Computed values

Sc<sub>2</sub>Se<sub>4</sub>Sn [No. 12] by DFT-PBEsol -> volume 25.7 Å³ per atom
Hf3N [P6322] by vdW-DF-C09 (remark: without LO-TO splitting) -> top optical phonon 523 cm⁻¹
Pb<sub>4</sub>SSeSn<sub>2</sub>Te<sub>4</sub> [No. 5] by optPBE-vdW (remark: doubtful: the cell and its end members may not have kept one structure) -> energy of mixing from Pb2SnSeTe2 and Pb2SnSTe2 in the Imm2 structure 0.114 meV/atom
Ba<sub>2</sub>O<sub>6</sub>PbPt<sub>2</sub>Sr [No. 8], +1.6% equibiaxial strain in (010) by SevenNet-l3i5 (machine-learned potential) -> energy relative to the unstrained cell 10.10 meV/atom, mean in-plane stress, positive in tension 1.927 GPa
GdO<sub>4</sub>Sr [No. 8] by DFT-PBEsol -> density 5.812 g/cm³, mean distance to the nearest neighbour 1.939 Å, lattice constant a 6.788 Å, lattice constant b 3.897 Å, lattice constant c 6.713 Å, β of the conventional cell 96.29 °
AgIrPt<sub>2</sub> [No. 47] by DFT-PBEsol -> density of states within about 0.2 eV of the Fermi level 1.222 states/eV per atom, mean Fermi velocity 2.698 10⁵ m/s, shear modulus (Hill average) 86.38 GPa, Young's modulus (Hill average) 232.4 GPa, Poisson's ratio (Hill average) 0.345, longitudinal speed of sound in a polycrystal 4.389 km/s
Li4HF3 [Pm-3m] by DFT-PBEsol -> energy of formation -2.32 eV per atom
Cd<sub>6</sub>S<sub>2</sub>Se<sub>5</sub>Zn [No. 160] by DFT-HSE06 -> calculated band gap 1.59 eV
Au<sub>4</sub>ScY<sub>3</sub> [No. 123] by r2SCAN+SOC -> energy of formation -0.95 eV per atom
Mg5SSe4 [R3m] by DFT-r2SCAN -> volume 25.5 Å³ per atom
Mg<sub>2</sub>SeTe<sub>3</sub>Zn<sub>2</sub> [No. 160], same cell size and shape as Cd<sub>2</sub>Mg<sub>2</sub>SeTe<sub>3</sub> by DFT-PBEsol (remark: without LO-TO splitting) -> top optical phonon 252 cm⁻¹
CdLiNaO<sub>4</sub>Ti [No. 82] by r2SCAN+D3(BJ) -> static permittivity 7.5
wolframite-type InO<sub>4</sub>V by TASK -> calculated smallest direct gap 2.276 eV
Ga<sub>2</sub>Ge<sub>3</sub>InLa<sub>3</sub>Y<sub>3</sub> [No. 5] by HSEsol+SOC -> calculated band gap 0.00 eV
AlO<sub>6</sub>ScW [No. 163] by TPSS (remark: doubtful: it includes the strain energy of another functional's geometry) -> energy of formation -2.66 eV per atom
BaO<sub>4</sub>Zn<sub>3</sub> [No. 65] by HSE12s (remark: without LO-TO splitting) -> top optical phonon 637 cm⁻¹
AgMgPtZn [No. 216] by DFT-r2SCAN -> density 10.48 g/cm³, mean distance to the nearest neighbour 2.724 Å, lattice constant a 6.290 Å, mean distance from the Ag site to its 8 nearest neighbours 2.724 Å
Hg<sub>2</sub>Mg<sub>2</sub>S<sub>3</sub>Se [No. 160], -1% equibiaxial strain in (11-20) by DFT (LDA) -> calculated smallest direct gap 0.246 eV
AlNiRuTi [No. 99], same cell size and shape as TiRuRhAl by DFT-HSE06 -> density of states within about 0.2 eV of the Fermi level 0.301 states/eV per atom, mean Fermi velocity 5.998 10⁵ m/s
ordered V<sub>3</sub>W<sub>0.5</sub>Mo<sub>0.5</sub> [No. 123] by PET-OMAD-S (machine-learned potential) (remark: without LO-TO splitting) -> top optical phonon 297 cm⁻¹
BrC<sub>2</sub>LiN<sub>2</sub> [No. 12] by WC -> calculated smallest direct gap 4.674 eV
Bi<sub>2</sub>O<sub>2</sub>Te [No. 139], uniaxial [001] strain of +3%, laterally clamped by DFT-r2SCAN (remark: without LO-TO splitting) -> top optical phonon 387 cm⁻¹
As<sub>4</sub>Cu<sub>2</sub>GeSi [No. 121] by r2SCAN+SOC -> density of states within about 0.2 eV of the Fermi level 0.316 states/eV per atom
Br<sub>2</sub>Cl<sub>2</sub>ORbV [No. 5] by DFT-PBEsol -> volume 27.5 Å³ per atom
Ga5AlP4As2 [P3m1], +2% uniaxial strain along [11-20], other dimensions held by DFT-r2SCAN (remark: without LO-TO splitting) -> top optical phonon 456 cm⁻¹
rhombohedral GaLaO<sub>3</sub> [No. 167] by r2SCAN+D3(BJ) -> static permittivity 29.2 [experiment: GaLaO3 (distorted perovskite, Pnma): static permittivity = 25]
BaAu2GaGe [F222] by DFT-HSE06 -> volume 23.3 Å³ per atom
LaSi2 [I41/amd], on the lattice of YSi2 by DFT-HSE06 -> calculated band gap 0.00 eV [experiment: unstrained LaSi2 (tetragonal, I41/amd): band gap = 0 eV (a metal, no gap)]
As<sub>2</sub>Mg<sub>2</sub>NaRb [No. 99] by SG4 -> lowest optical phonon at the zone centre (negative if imaginary) 76.33 cm⁻¹
PS<sub>2</sub>Y<sub>3</sub> [No. 164] by DFT-r2SCAN -> energy of formation -2.21 eV per atom
AsCs<sub>2</sub>K<sub>2</sub>Mg<sub>4</sub>Sb<sub>3</sub> [No. 107] by PET-OMat-S+D3(BJ) (machine-learned potential) -> transverse speed of sound in a polycrystal 1.804 km/s, elastic Debye temperature 187.8 K
BaCdAu2Ag [F222] by OFR2 -> volume 24.1 Å³ per atom